DFT results

PtCuSb (110) (F-43m), 10.7 Å thick by HSE06 -> theoretical band gap 0.0 eV
Au4Nb (110) (I4/m), 13.5 Å thick by vdW-DF-C09 -> theoretical band gap 0.0 eV
Sn2BeMgAs4 (I-4) by HSE06 -> theoretical band gap 1.3 eV
InLa3Mg2 (110) (P4/mmm), 5.5 Å thick by r2SCAN -> theoretical band gap 0.0 eV
HgZn2SSe2 (Imm2), (010) surface, 6.1 Å film by HSE06 -> theoretical band gap 2.1 eV
CrCa2N3 (100) (P-1), 14.1 Å thick by HISS -> theoretical band gap 2.3 eV
InCu8 (100) (I4/mmm), 15.5 Å thick by PBEsol -> theoretical band gap 0.0 eV
Y2RhNiAl, (100) film, about 8 Å thick (on the ordered crystal's own axes), with In for the outermost Al by PBEsol -> theoretical band gap 0.0 eV
InAl3Br12 (C2) by HSE06+D3 -> theoretical band gap 4.2 eV
Au3Cu2Zn3 (P-62m) by HSE06 -> theoretical band gap 0.0 eV
Rh3Ir2 (P21/m) by HSE06 -> theoretical band gap 0.0 eV
AgLaMgCa (110) (P4mm), 10.6 Å thick by HISS+SOC -> theoretical band gap 0.0 eV